DFT results

Crystal; Symmetry; Case; Theory; Volume [Å³/atom]
ZnMg4S2Te3; R3m; -; HSE06 hybrid DFT; 28.1
Ag2HgGeSe3Te; Cm; at 2 GPa; r2SCAN meta-GGA; 26.5